We ran r2SCAN on a neutral missing Ta atom (Va_{Ta}) (site 3 of 3) in Ta3TiV2C6 (tantalum titanium vanadium carbide) (space group P3m1, No. 156) (48-atom cell, from the pure elements) and found that its defect formation energy is 3.98 eV.
When AgNCO (space group R-3, No. 148) is calculated with HISS, the calculated widest gap near the Fermi level is 5.010 eV and the calculated gap between filled and empty levels is 5.010 eV.
We ran SG4 on ordered MgAl1.5Ga0.5O4 (space group R-3m, No. 166) and found that its shear modulus (Hill average) is 93.03 GPa, its Young's modulus (Hill average) is 239.6 GPa, its highest zone-centre vibration of the computed cell is 727.1 cm⁻¹, its energy of mixing from MgAl2O4 and MgGa2O4 in the Fd-3m structure is 5.416 meV/atom, its Poisson's ratio (Hill average) is 0.288 and its longitudinal speed of sound in a polycrystal is 8.841 km/s.
We ran BLYP on neutral Y on the Mg site (Y_{Mg}) in intermetallic MgYSn2 (space group I-42m, No. 121) (32-atom cell) and found that its density of states within about 0.4 eV of the Fermi level is 0.319 states/eV per atom.